Simulation summary

According to HSE, K2CdThTe2S2 (P2/m) (remark: doubtful: it includes the strain energy of another functional's geometry) has an alloy formation enthalpy from the P2/m parent compounds K$_2$CdThTe$_4$ and K$_2$CdThS$_4$ of -12.69 meV per atom.